Within HSE06, the (C(O)–Y(Al)) defect complex in corundum (Al2O3) (charge -1, spin 1/2, about C1 symmetry, nucleus: Al with 5 O at 1.88 to 2.09 Å and 1 C at 1.96 Å, 1.96 Å from the atom with the most spin) (remark: the isotropic part lacks core polarization) is found to have an a_iso(²⁷Al) of -21.5 MHz and a ²⁷Al dipolar hyperfine coupling b (A∥ = a_iso + 2b) of 2.28 MHz.
Within r2SCAN on HSE06 geometries, Zn on Al's site next to Zr on Al's site in wurtzite AlN (P63mc) (charge +1, spin 1/2, about Cs symmetry, nucleus: Al with 4 N at 1.87 to 1.90 Å, 1.9 Å from the atom with the most spin, mean of 2 alike) (remark: the isotropic part lacks core polarization) is found to have an a_iso(²⁷Al) of -21.4 MHz and a ²⁷Al dipolar hyperfine coupling b (A∥ = a_iso + 2b) of 0.68 MHz.
Within r2SCAN on HSE06 geometries, the (Al(Si)–Au(Si)) defect complex in diamond cubic Si (charge 0, spin 1, about C3v symmetry, nucleus: Al with 3 Si at 2.43 Å and 1 Au at 2.56 Å, part of the defect, 2.56 Å from the atom with the most spin) (remark: the ground state is unsure; the isotropic part lacks core polarization) is found to have an a_iso(²⁷Al) of -9.81 MHz and a ²⁷Al dipolar hyperfine coupling b (A∥ = a_iso + 2b) of -0.30 MHz.
Within PBEsol on HSE06 geometries, Al on Si's site next to F on O's site in Si2N2O (Cmc21) (charge -1, spin 1/2, about C1 symmetry, nucleus: Al with 3 N at 1.83 to 1.87 Å and 1 F at 1.84 Å, part of the defect, 2.86 Å from the atom with the most spin) (remark: this charge is never the stable one; the isotropic part lacks core polarization) is found to have an a_iso(²⁷Al) of 72.2 MHz and a ²⁷Al dipolar hyperfine coupling b (A∥ = a_iso + 2b) of 8.24 MHz.
Al on Y's site next to Ca on Y's site in cubic Y2O3 (Ia-3) (charge 0, spin 1/2, on the Y site with 6 O at a mean 2.28 Å and the Y site with 6 O at a mean 2.28 Å, about C1 symmetry, nucleus: Al with 4 O at 1.83 to 1.88 Å, part of the defect, 2.86 Å from the atom with the most spin) was studied in PBEsol on HSE06 geometries (remark: a lower, rearranged state exists; the isotropic part lacks core polarization), where its a_iso(²⁷Al) equals -7.70 MHz and its ²⁷Al dipolar hyperfine coupling b (A∥ = a_iso + 2b) equals 0.38 MHz.
The (Al(Hf)–Al(Hf)) defect complex in m-HfO2 (charge -1, spin 1/2, about C1 symmetry, nucleus: Al with 4 O at 1.84 to 1.88 Å, part of the defect, 2.62 Å from the atom with the most spin) was studied in HSE06 (remark: this charge is never the stable one; the isotropic part lacks core polarization), where its a_iso(²⁷Al) equals -12.8 MHz and its ²⁷Al dipolar hyperfine coupling b (A∥ = a_iso + 2b) equals 0.32 MHz.
The (Al(Ge)–Al(Ge)) defect complex in argutite (GeO2) (charge -1, spin 1/2, about Cs symmetry, nucleus: Al with 6 O at 1.84 to 2.01 Å, part of the defect, 2.01 Å from the atom with the most spin) was studied in DD-PBE0 on HSE06 geometries (remark: the isotropic part lacks core polarization), where its a_iso(²⁷Al) equals -12.8 MHz and its ²⁷Al dipolar hyperfine coupling b (A∥ = a_iso + 2b) equals 0.96 MHz.
The (Al(Ti)–H(i)) defect complex in tetragonal SrTiO3 (I4/mcm) (charge +1, spin 1/2, about C1 symmetry, nucleus: Al with 6 O at 1.85 to 2.06 Å and 1 H at 2.06 Å, part of the defect, 1.89 Å from the atom with the most spin) was studied in DD-PBE0 on HSE06 geometries (remark: some of the distortion may be the host's own; the isotropic part lacks core polarization), where its a_iso(²⁷Al) equals -23.9 MHz and its ²⁷Al dipolar hyperfine coupling b (A∥ = a_iso + 2b) equals -0.58 MHz.